Computed values

* Sr2CuGaO3S in P4/nmm, (001) facet, outermost layer O, subsurface Sr: r²SCAN perpendicular relaxation of the outermost oxygen atoms away from the slab's central plane 0.00 Å
* InSbS3 in Pnma, indium vacancy, in the growth that favours it most: r2SCAN+rVV10 with HSE06 band edges (remark: further charges may be stable) energy of formation for net charge -3 with the electron chemical potential at the VBM 4.98 eV
* BaCuScTe2Se in Cmcm, barium vacancy: r2SCAN+rVV10 with HSE06 band edges (0/-1) acceptor level above the valence band 0.01 eV, (0/-1) acceptor level below the conduction band 1.00 eV, (-1/-2) double acceptor level above the valence band 0.06 eV, (-1/-2) double acceptor level below the conduction band 0.96 eV
* tantalum carbide (Ta2C) in Pnma, (100) facet, outermost layer Ta, subsurface C: r²SCAN average surface stress (fxx + fyy)/2 (positive in tension) 2.3 N/m
* KVO2(SO4)·3H2O in P21, (001) facet, outermost layer OH, subsurface O: r²SCAN perpendicular relaxation of the outermost hydrogen atoms away from the slab's central plane -0.08 Å, perpendicular relaxation of the outermost oxygen atoms away from the slab's central plane 0.06 Å
* FeVTe2 in Pmna: r2SCAN+rVV10 volume per atom 23.7 Å³ per atom
* strontium zinc nitride (Sr2ZnN2) in I4/mmm, nitrogen vacancy: HSE (remark: further charges may be stable) (+1/0) donor level above the valence band 1.65 eV, (+1/0) donor level below the conduction band 0.02 eV
* CuSi2P3 in Cc, phosphorus vacancy, site 4a at 0.12 0.08 0.37, in the growth that favours it most: r2SCAN with HSE06 band edges (remark: further charges may be stable) energy of formation for net charge -1 with the electron chemical potential at the VBM 2.77 eV